According to r2SCAN+U, with HSE06's ε∞, BaNi2(AsO4)2 (R-3) has a highest vibration at Γ, with the longitudinal shift of 908 cm⁻¹.
At the r2SCAN+U, with HSE06's ε∞ level, langasite-type Sr3Fe3SbSi2O14 shows a highest vibration at Γ, with the longitudinal shift of 1016 cm⁻¹ and a largest principal refractive index of 1.85.
At the r2SCAN+U, with HSE06's ε∞ level, La3FeO6 (Cmc2_1) shows a highest vibration at Γ, with the longitudinal shift of 644 cm⁻¹.
At the r2SCAN+U, with HSE06's ε∞ level, Ca2V3O8 (C2/m) shows a highest vibration at Γ, with the longitudinal shift of 849 cm⁻¹ and a width of negative permittivity between 770 and 1250 cm⁻¹ of 0 cm⁻¹.
At the r2SCAN+U, with HSE06's ε∞ level, Pr2NiMnO6 (P2_1/c) shows a highest vibration at Γ, with the longitudinal shift of 683 cm⁻¹ and a largest principal refractive index of 2.39.
According to r2SCAN, with HSE06's ε∞, MnGa4O8 (C2/m) has a highest vibration at Γ, with the longitudinal shift of 810 cm⁻¹.
At the r2SCAN+U, with HSE06's ε∞ level, RbCr3O8 (C2/m) shows a highest vibration at Γ, with the longitudinal shift of 1039 cm⁻¹ and a static birefringence of 0.675.
According to r2SCAN+U+rVV10, with HSE06's ε∞, YMoO3 (Pnma) has a highest vibration at Γ, with the longitudinal shift of 694 cm⁻¹ and a total width of the hyperbolic ranges of 315 cm⁻¹.
According to r2SCAN+U, with HSE06's ε∞, SrFeSbO5 (Pbam) has a highest vibration at Γ, with the longitudinal shift of 747 cm⁻¹ and a static birefringence of 0.521.
At the r2SCAN+U, with HSE06's ε∞ level, Fe2WO6 (Pbcn) shows a highest vibration at Γ, with the longitudinal shift of 848 cm⁻¹ and a static birefringence of 1.18.
According to r2SCAN+U, with HSE06's ε∞, Sr2V3O9 (Cc) has a highest vibration at Γ, with the longitudinal shift of 978 cm⁻¹.
At the r2SCAN+U, with HSE06's ε∞ level, CaMo2O4 (Fd-3m) shows a highest vibration at Γ, with the longitudinal shift of 618 cm⁻¹ and a largest principal refractive index of 2.10.
At the r2SCAN, with HSE06's ε∞ level, Gd6TeO12 (R-3) shows a highest vibration at Γ, with the longitudinal shift of 685 cm⁻¹ and a largest principal refractive index of 1.97.
According to r2SCAN+U, with HSE06's ε∞, Ba3Fe2WO9 (P6_3mc) has a highest vibration at Γ, with the longitudinal shift of 806 cm⁻¹.
At the r2SCAN+U, with HSE06's ε∞ level, Mn2O(BO3) (P2_1/c) shows a highest vibration at Γ, with the longitudinal shift of 1406 cm⁻¹ and a polar coupling factor 1/ε∞ − 1/ε0 of 0.153.
According to r2SCAN+U, with HSE06's ε∞, YCrGeO5 (Pbam) has a highest vibration at Γ, with the longitudinal shift of 880 cm⁻¹ and a largest principal refractive index of 2.04.
At the r2SCAN+U, with HSE06's ε∞ level, Ca2MnTiO5 (Ima2) shows a highest vibration at Γ, with the longitudinal shift of 807 cm⁻¹ and a largest principal refractive index of 2.08.
At the r2SCAN+U+rVV10, with HSE06's ε∞ level, V3MoO6 (R3) shows a highest vibration at Γ, with the longitudinal shift of 704 cm⁻¹ and a largest principal refractive index of 2.66.
According to r2SCAN+U, with HSE06's ε∞, CrTi2O5 (P-1) has a highest vibration at Γ, with the longitudinal shift of 847 cm⁻¹ and a largest principal refractive index of 2.40.
At the r2SCAN+rVV10, with HSE06's ε∞ level, Ba2CuO3 (Immm) shows a highest vibration at Γ, with the longitudinal shift of 575 cm⁻¹ and a total width of the hyperbolic ranges of 372 cm⁻¹.
According to r2SCAN+U, with HSE06's ε∞, Li4CoMn3(PO4)4 (Pm) has a highest vibration at Γ, with the longitudinal shift of 1170 cm⁻¹ and a static birefringence of 0.309.
According to r2SCAN+U, with HSE06's ε∞, Y3VO6 (Ia-3) has a highest vibration at Γ, with the longitudinal shift of 640 cm⁻¹.
According to r2SCAN+U, with HSE06's ε∞, SrLaFeSnO6 (P21) has a highest vibration at Γ, with the longitudinal shift of 709 cm⁻¹.
According to r2SCAN+U, with HSE06's ε∞, Zn2Fe3GaO8 (R-3m) has a highest vibration at Γ, with the longitudinal shift of 673 cm⁻¹ and a static birefringence of 0.397.
At the r2SCAN+U, with HSE06's ε∞ level, Na2CoV2O7 (P-42_1m) shows a highest vibration at Γ, with the longitudinal shift of 991 cm⁻¹.
According to r2SCAN+U+rVV10, with HSE06's ε∞, LuWO4 (P2/c) has a highest vibration at Γ, with the longitudinal shift of 835 cm⁻¹ and a total width of the hyperbolic ranges of 548 cm⁻¹.
According to r2SCAN+U, with HSE06's ε∞, Gd2MoO6 (I4_1/acd) has a highest vibration at Γ, with the longitudinal shift of 922 cm⁻¹ and a static birefringence of 0.549.
According to r2SCAN+U, with HSE06's ε∞, K2MnV2O7 (P-42_1m) has a highest vibration at Γ, with the longitudinal shift of 981 cm⁻¹ and a largest principal refractive index of 1.75.
According to r2SCAN+U, with PBEsol+U's ε∞, Bi2NiMnO6 (C2/c) has a highest vibration at Γ, with the longitudinal shift of 639 cm⁻¹ and a largest principal refractive index of 2.99.
At the r2SCAN+U, with HSE06's ε∞ level, Co2FeO4 (Imma) shows a highest vibration at Γ, with the longitudinal shift of 685 cm⁻¹ and a polar coupling factor 1/ε∞ − 1/ε0 of 0.0985.
According to r2SCAN+U, with HSE06's ε∞, Gd2W2O9 (P2_1/c) has a highest vibration at Γ, with the longitudinal shift of 906 cm⁻¹ and a static birefringence of 2.33.
According to r2SCAN+U, with HSE06's ε∞, CuHgMn2O6 (P-1) has a highest vibration at Γ, with the longitudinal shift of 696 cm⁻¹ and a static birefringence of 0.431.